First-principles data

Formula, Symmetry, System, Functional, Remark, Result
trigonal Al3PSb2, "P3m1, No. 156", "V_Sb[0] (site 2 of 4), 36-atom cell, μi = μi(pure element)", r2SCAN+rVV10, -, E_form 3.54 eV
SnMoSe3Te, Pm, -, r2SCAN+rVV10, -, average interlayer spacing 6.260 Å
tetragonal ordered Mg0.2Cd0.8S, "I-4m2, No. 119", -, PBEsol, -, θD^el 233.7 K
trigonal TaWSSe3, "P-3m1, No. 164", "P_Se (site 2 of 3), site fraction 1/18", rVV10, -, substitution energy 1.19 eV
tetragonal intermetallic CuInSn2, "P4/mmm, No. 123", "(110) slab, 11.3 Å thin film", HSE06, -, WF 4.11 eV
tetragonal SrMnP (strontium manganese phosphide), "P4/nmm, No. 129", "O_i[0], 24-atom supercell", PBEsol, -, max. displacement of host atoms 0.229 Å
tetragonal La2PdZnAs2O2, "P-4m2, No. 115", "Pd_As[0], 32-atom supercell", PBEsol, -, average DOS within approximately ±0.4 eV of the Fermi level 0.376 states/eV per atom
tetragonal intermetallic Ir2Rh, "I4/mmm, No. 139", "(101) slab, 10.5 Å thin film", vdW-DF3-opt2, doubtful: it includes the strain energy of another functional's geometry, specific surface energy 3.03 J/m^2
monoclinic Rb2NbBr2I4, "C2/m, No. 12", -, PET-MAD-S 1.6 (machine-learned potential), -, incompressibility 12 GPa
tetragonal Ti2MoP2 (titanium molybdenum phosphide), "P4/mbm, No. 127", -, HSE06, -, heat of formation -1.06 eV per atom
tetragonal intermetallic Mo4Cr, "I4/m, No. 87", -, LDA, doubtful: it includes the strain energy of another functional's geometry, heat of formation 0.08 eV per atom
ordered Sb2Se1.5Te1.5, -, "Sn_Sb (site 1 of 4) in a sheet, doped with 25% tin", LDA, -, computed maximum bandgap in the neighbourhood of the Fermi energy 0.363 eV; computed E_LUMO − E_HOMO 0.000 eV
hexagonal KBaSb (potassium barium antimonide), "P6_3/mmc, No. 194", "(11-20) slab, 6.0 Å thin film", MS2, -, CBM depth below vacuum 2.16 eV
tetragonal TiVGe (titanium vanadium germanide), "P4/nmm, No. 129", "(101) slab, 9.5 Å thin film", r2SCAN, -, average DOS within approximately ±0.2 eV of the Fermi level 0.880 states/eV per atom
orthorhombic intermetallic Sr2CaAu, "Pnma, No. 62", "(010) slab, 20.6 Å thin film", HSE12s, doubtful: it includes the strain energy of another functional's geometry, specific surface energy 0.42 J/m^2
cubic MgNiH3 (magnesium nickel hydride), "Pm-3m, No. 221", -, r2SCAN, -, computed VBM–CBM gap 0.00 eV
PtAgCu2, I4/mmm, "(100) surface, 8.0 Å film", HSE06, doubtful: it includes the strain energy of another functional's geometry, specific surface energy 1.35 J/m^2
tetragonal intermetallic TiTaNiAu, "P4mm, No. 99", -, PET-OMat-S (machine-learned potential), -, heat of formation -0.34 eV per atom
tetragonal SnCd2HgSe4 (tin cadmium mercury selenide), "I-4, No. 82", -, HSE06, -, heat of formation -0.46 eV per atom
rhombohedral In4GaAl2As7 (indium gallium aluminum arsenide), "R3m, No. 160", "V_In[0] (site 3 of 4), 42-atom supercell", PBEsol, "doubtful: the moment doesn't fit the electron count, so bands are partly filled on this k-mesh", total magnetic moment per cell 0.518 Bohr magnetons; maximum local spin moment 0.045 Bohr magnetons
monoclinic MgSnPAs, "Cc, No. 9", -, PBEsol, -, transverse sound velocity vt of the polycrystalline aggregate 2.443 km s⁻¹; θD^el 274.2 K
monoclinic Cs2BaSn2Te4 (cesium barium tin telluride), "C2/m, No. 12", "Ba_i[0], 27-atom supercell", HSE06, -, computed maximum bandgap in the neighbourhood of the Fermi energy 1.158 eV; computed E_LUMO − E_HOMO 1.158 eV
A15 Cr3Ir, -, "Mg_Ir, doped with 25% magnesium", PBEsol+DMFT, -, largest long-lived d-shell local moment in the paramagnetic state 0.386 Bohr magnetons; max. instantaneous d moment 2.077 Bohr magnetons
rhombohedral BaZrP2 (barium zirconium phosphide), "R-3m, No. 166", "(11-20) slab, 3.9 Å thin film", HSE12s, doubtful: this k-mesh is coarse for a metal, CBM depth below vacuum 2.52 eV
Hf4MoC5, R-3m, "Y substituting for Hf (site 1 of 2), 1 in 16", PBEsol, "doubtful: the cells may differ in a second way, such as a distortion that only some of them made, so their differences needn't come from the stated change", average DOS within approximately ±0.4 eV of the Fermi level 0.248 states/eV per atom
LiAgAl2S4, I-4, "P substituting for S, 1 in 16", r2SCAN, -, total magnetic moment per cell 1 Bohr magnetons; maximum local spin moment 0.362 Bohr magnetons
Ag2CuAl2, R3m, "Pd substituting for Cu, 1 in 7", r2SCAN+rVV10, -, average DOS within approximately ±0.4 eV of the Fermi level 0.288 states/eV per atom
orthorhombic intermetallic Nb2Sn3, "Cmce, No. 64", -, r2SCAN, -, unit cell dimension a 5.860 Å; b-axis lattice constant 20.50 Å; c 7.141 Å; theoretical density 8.394 g/cm^3; mean nearest-neighbour (NN) spacing 2.846 Å; minimum nearest-neighbour distance 2.770 Å
beta-Ti3Au, -, "Co_Au, doped with 25% cobalt", LDA, -, average DOS within approximately ±0.4 eV of the Fermi level 1.234 states/eV per atom
tetragonal intermetallic Co4ZnAl5, "P4/mmm, No. 123", -, PBEsol, -, C33 156.8 GPa; C44 96.52 GPa; Poisson's ratio (Voigt–Reuss–Hill average) 0.303; longitudinal sound speed in the polycrystalline material 6.369 km s⁻¹; transverse sound velocity vt of the polycrystalline aggregate 3.385 km s⁻¹; θD^el 492.7 K
trigonal intermetallic Nb4V2Mo3, "P-3m1, No. 164", "(10-10) slab, 7.8 Å thin film", r2SCAN, -, WF 3.83 eV
rhombohedral SnGe2Si3N8, "R3m, No. 160", "V_Si[0], 28-atom cell, μi = μi(pure element)", mBEEF, doubtful: it includes the strain energy of another functional's geometry, E_form 9.88 eV